{"compound": "BaZn(BO3)F", "space_group": "P-6, hexagonal", "method": "r2SCAN", "clamped-ion dielectric permittivity ε(∞)": 2.90, "frequency of the lowest Γ-point optical mode [cm⁻¹]": 119, "highest zone-centre vibrational frequency including the LO shift [cm⁻¹]": 1348, "mean polar phonon frequency [cm⁻¹]": 155}
{"compound": "Sr2GaNbO6", "space_group": "I4/m", "method": "r2SCAN+U", "clamped-ion dielectric permittivity ε(∞)": 4.39, "frequency of the lowest Γ-point optical mode [cm⁻¹]": 22, "highest zone-centre vibrational frequency including the LO shift [cm⁻¹]": 834}
{"compound": "Ag2InBSe4", "space_group": "I-4, tetragonal", "method": "r2SCANh", "clamped-ion dielectric permittivity ε(∞)": 7.44, "frequency of the lowest Γ-point optical mode [cm⁻¹]": 21, "highest zone-centre vibrational frequency including the LO shift [cm⁻¹]": 558}
{"compound": "CaGa2O4", "space_group": "Pna2_1, orthorhombic", "method": "r2SCANh", "clamped-ion dielectric permittivity ε(∞)": 3.16, "frequency of the lowest Γ-point optical mode [cm⁻¹]": 58, "highest zone-centre vibrational frequency including the LO shift [cm⁻¹]": 808}
{"compound": "GdTiSbO6", "space_group": "P312, trigonal", "method": "HSE06, on the structure from r2SCAN+U", "clamped-ion dielectric permittivity ε(∞)": 4.05}
{"compound": "Sc2TiO5", "space_group": "Pnma, orthorhombic", "method": "r2SCAN", "clamped-ion dielectric permittivity ε(∞)": 5.91, "frequency of the lowest Γ-point optical mode [cm⁻¹]": 106, "highest zone-centre vibrational frequency including the LO shift [cm⁻¹]": 740}
{"compound": "DyAlO3", "space_group": "Pnma", "method": "r2SCAN0", "clamped-ion dielectric permittivity ε(∞)": 3.59, "frequency of the lowest Γ-point optical mode [cm⁻¹]": 104, "highest zone-centre vibrational frequency including the LO shift [cm⁻¹]": 790}
{"compound": "CdAl4P4Se", "space_group": "Cm, monoclinic", "method": "r2SCANh", "clamped-ion dielectric permittivity ε(∞)": 6.96, "frequency of the lowest Γ-point optical mode [cm⁻¹]": 60, "highest zone-centre vibrational frequency including the LO shift [cm⁻¹]": 498}
{"compound": "Bi17W3O34", "space_group": "P1, triclinic", "method": "HSE06, on the structure from r2SCAN+U", "clamped-ion dielectric permittivity ε(∞)": 5.24}
{"compound": "Al5As3S3", "space_group": "Pmm2", "method": "HSEsol", "clamped-ion dielectric permittivity ε(∞)": 6.03, "frequency of the lowest Γ-point optical mode [cm⁻¹]": 62, "highest zone-centre vibrational frequency including the LO shift [cm⁻¹]": 557}
{"compound": "xenotime-type LuAsO4", "method": "r2SCAN", "clamped-ion dielectric permittivity ε(∞)": 3.42, "frequency of the lowest Γ-point optical mode [cm⁻¹]": 97, "highest zone-centre vibrational frequency including the LO shift [cm⁻¹]": 937}
{"compound": "chalcopyrite CuGaS2", "space_group": "I-42d, tetragonal", "observed": "electronic permittivity = 6.15 (298 K)", "method": "r2SCAN", "clamped-ion dielectric permittivity ε(∞)": 7.41, "frequency of the lowest Γ-point optical mode [cm⁻¹]": 84, "highest zone-centre vibrational frequency including the LO shift [cm⁻¹]": 390, "reciprocal effective permittivity for polarons (1/ε∞ − 1/ε0)": 0.0323}